DFT results

OFR2 gives Sr₂CaIrSe₆ (P2₁/c) a density of states within about 0.4 eV of the Fermi level of 0.461 states/eV per atom.
PBEsol+DMFT gives IrNi₅ (C2/m) (uniaxial strain ε = -0.8% along [001]) a largest lasting moment of a d shell in the paramagnet of 0.255 μB, a largest instantaneous moment of a d shell of 1.056 μB and a mass enhancement of the quasiparticles of 1.669.